{"compound": "MnB2VO6", "space_group": "R-3", "system": "+3.38% shear strain between [11-20] and [1-100]", "method": "vdW-DF-C09", "electronic DOS in a window of about ±0.2 eV centered on the Fermi energy [states/eV per atom]": 0.426, "DOS spin polarization near E_F [%]": 100, "largest local spin magnetic moment μ_spin [Bohr magnetons]": 4.058, "energy difference ΔE with respect to the unstrained lattice [meV atom⁻¹]": 3.187, "shearing stress (τ) [GPa]": 3.457}
{"compound": "In2PAs", "space_group": "P-4m2", "system": "+1% uniaxial strain along [100]", "method": "DFT (PBE)", "unit-cell edge length c [Å]": 6.029, "crystal density [g cm⁻³]": 4.986, "mean nearest-neighbour distance [Å]": 2.612, "shortest P–neighbor distance in the first coordination shell [Å]": 2.596, "distance from P to its farthest first-shell neighbor [Å]": 2.602, "mean transverse strain ε_trans [%]": -0.278}
{"compound": "ordered MgS₀.₅Te₀.₅", "space_group": "R3m, No. 160", "method": "PBE0@PBE", "calculated smallest direct gap [eV]": 2.931}
{"compound": "PdSe", "space_group": "Fm3̄m, No. 225", "method": "DFT (PBEsol)", "electronic DOS in a window of about ±0.2 eV centered on the Fermi energy [states/eV per atom]": 0.570, "average Fermi velocity [10⁵ m/s]": 9.497, "relative energy vs. the P42/m polymorph [meV atom⁻¹]": 95.83}